Compound	System	Functional	Remark	Result
*CH2C(C)CC(CH)CH2 → *CH2C(C)CC(CH)CH + *H over Ru(10-15)	-	optB88-vdW//rev-vdW-DF2	not checked against measurements	reaction energy (each species adsorbed separately) 0.53 eV
bare (110) face of molybdenum	reaction Ru(tmm)(CO)3 → C7H5O3Ru* + H* (by C-H scission; Ru(tmm)(CO)3 = tricarbonyl(trimethylenemethane)ruthenium) at a full inhibitor layer of 3-hexyne (bound by hexyne → C6H9* + ½ H2; 3.3 per nm²), less one molecule per cell,, in-plane cell area 1.54 nm²	rev-vdW-DF2//r2SCAN+rVV10	not checked against measurements	reaction energy (from the separated reactants to the adsorbed products) -1.22 eV